First-principles data

Q: What does PBEsol + Boltzmann transport with a constant relaxation time give for SrGaGe (P6_3/mmc) (geometry optimized at the r²SCAN level) (remark: the same calculation in r2SCAN missed its lab check on Hall coefficients for a constant mean free path; the mean Hall coefficient's sign depends on the scattering that is assumed)?
A: The ordinary Hall effect (OHE) coefficient in a weak a-axis magnetic field at 295 K (negative for electrons) is -2.00 ×10⁻¹⁰ m³/C, the ordinary Hall resistivity per unit field ρ_H/B at 295 K for weak B along c (negative for electron-like conduction) is -13.5 ×10⁻¹⁰ m³/C and the 295 K ordinary Hall coeff. (low field, avg. over directions, − for electrons, + for holes) is -5.84 ×10⁻¹⁰ m³/C.

Task: estimate the ωB97M-V/C-PCM//B3LYP-D4 result for water attack on cluster-modeled SiGe (SiH2(GeH3)-GeH3) with Si-Ge bond rupture in aqueous solution (associative reaction in pure water with 3 more waters included explicitly) (remark: this method missed its lab check; in ωB97M-V/SMD it lies below a neighboring minimum, so is no barrier from that side).
Answer: Gibbs free energy of the first transition state (Si-O bond formation and 2 H transfers) relative to the separated reactants at 25 °C 116.3 kJ/mol

Q: What does harmonic transition-state theory on rev-vdW-DF2 give for decomposition of surface-bound CO to atomic C and O on the silicon-terminated (10-12) facet of TaSi2 (remark: this method missed its lab check on barriers; the surface itself rearranges)?
A: The lg(k_rev/s⁻¹) at 300 °C, site-normalised, unit coverages is -4.2.

Q: What does LAK on r2SCAN geometries give for an O atom (bonded to 3 In and 1 Ga; 3.68 Å from the defect) at an O vacancy (charge +2; the missing O was bonded to 2 In and 1 Ga; nearest metals In at 2.0 Å, In at 2.2 Å, Ga at 2.3 Å, In at 3.6 Å and Zn at 3.8 Å) in amorphous In-Ga-Zn oxide (In:Ga:Zn = 10:1:1) (remark: such values missed their lab check; a learned potential made the glass; includes a lasting rearrangement of the glass)?
A: The ¹⁷O C_Q is 2.11 MHz.

Q: What does scalar-relativistic CCSD(T) give for an isolated pair of neutral Al and Ni atoms (lowest electronic state found, relative to the separate atoms) (remark: not checked against measurements)?
A: The interaction potential at an internuclear distance of 0.5 Å is 719.8 eV, the interaction potential at an internuclear distance of 0.6 Å is 413.6 eV, the interaction potential at an internuclear distance of 0.7 Å is 249.2 eV, the interaction potential at an internuclear distance of 0.8 Å is 147.9 eV, the interaction potential at an internuclear distance of 1 Å is 51.73 eV and the interaction potential at an internuclear distance of 1.1 Å is 31.14 eV.

Task: estimate the DD-PBE0 result for substitutional N on the O site in amorphous In-Ga-O (In:Ga = 1:5) (oxygen position formerly bound to gallium at 1.91, 2.06 and 2.07 Å and indium at 2.33 Å, Fermi level at the bottom of the conduction band, relative to half a molecule each of N2 and O2) (remark: a learned potential made the glass; not checked against measurements, and a related check on crystals missed; one site in one model).
Answer: formation energy in charge state +1 6.86 eV and formation energy in charge state -1 2.58 eV

Task: estimate the ωB97X-D3(BJ) result for the reactant complex of the gas-phase addition WOCl4 + CH3OH → W(CH3O)(OH)Cl4 (singlet).
Answer: S_rel (298 K, 1 bar, separated reactants as zero) -146.1 J/(mol K) and total Hirshfeld charge of the reactant 1 fragment -0.17 e

Task: estimate the HSE06 result for BaTiSe3 (P6_3/mmc) (geometry optimized at the r²SCAN level) (remark: without dispersion, so weakly bound layers or chains may lie too far apart; its Fermi surface is small, so slight doping could change this greatly; this method found a gap on its coarse mesh, which may be false).
Answer: ρλ along the a axis at constant λ 424 ×10⁻¹⁶ Ω m², ρλ along the c axis at constant λ 351 ×10⁻¹⁶ Ω m² and ratio λ/⟨σ⟩ of mean free path to direction-averaged conductivity (constant λ) 397 ×10⁻¹⁶ Ω m²

Q: What does PBEsol + defect scattering theory give for the point defect Al_i in Zr4Al3 (P6/mmm) (remark: not checked against measurements; a host atom left its site as it relaxed)?
A: The orientationally averaged specific residual resistivity (dilute limit) is 43.9 μΩ cm per at.%.

Task: estimate the optB88-vdW//rev-vdW-DF2 result for the reaction Co(EtCp)2* → Co(cyclo[C(CHCH3)CHCHCHCH])(EtCp)* + H* on Al/Co-terminated CoAl(110) precovered with 1.9 CH3CH(CH2)CH3 per nm² (slab area 1.6 × 10⁻¹⁴ cm² per cell) (remark: the same calculation in rev-vdW-DF2 missed its lab check on clean surfaces' barriers; the program warned about an electronic state; any barrier to entering the layer is left out).
Answer: TS energy vs. gas-phase reactant -0.73 eV

Q: What does r2SCAN+rVV10 give for Ca-doped layered hexagonal ZnO (25% of cation sites, layers held flat) (unstressed, disorder represented by a single Zn36Ca12O48 quasirandom cell) (remark: not checked against measurements)?
A: The a-axis lattice parameter is 3.534 angstrom and the lattice constant c is 4.553 angstrom.

Q: What does HSE06 at r2SCAN's lattice give for the Cu_i-C_Si associate in low quartz (SiO2) (q = +1, point group C2) (remark: the structure may be metastable in r2SCAN)?
A: The ⟨d(C–O)⟩ over 2 O neighbors of the defect C is 1.353 angstrom.

Task: estimate the r2SCAN+rVV10 result for one iridium atom on an unsupported, defect-free monolayer of 1T-HfSe2 (relaxed adsorption geometry).
Answer: net atomic charge of Ir from Bader analysis -0.48 e, Ir magnetic moment (Hirshfeld) 0.41 μ_B, total spin moment of the cell 1 μ_B, shortest Ir–Se interatomic distance 2.37 angstrom and shortest Ir–Hf interatomic distance 2.71 angstrom

Task: estimate the BEEF-vdW on rev-vdW-DF2 geometries result for an ordered monolayer of the phosphonic acid C12H27O3P (R-PO(OH)2 → RPO3* + H2, R = dodecyl) on bare Mo(110) surface (2-molecule cell, 4.09 molecules/nm²) (remark: this kind of calculation missed its lab check; such changes were mostly too negative).
Answer: work function shift relative to the uncoated surface -1.37 eV

Task: estimate the LAK + Boltzmann transport with a constant relaxation time result for Ti3AlC (Pm-3m) (geometry optimized at the r²SCAN level) (remark: the same calculation in r2SCAN missed its lab check on Hall coefficients for a constant mean free path; the lattice has imaginary phonons at 295 K in one or more functionals).
Answer: weak-field ordinary Hall coefficient at 295 K 2.01 ×10⁻¹⁰ m³/C

Task: estimate the rev-vdW-DF2 result for the surface reaction SiH2Cl2(ads) → SiH2Cl(ads) + Cl(ads) on C49-TiSi2(021) with Si termination (lattice parameters a < c < b) (remark: not checked against measurements).
Answer: ΔE of reaction with adsorbates at infinite separation -1.32 eV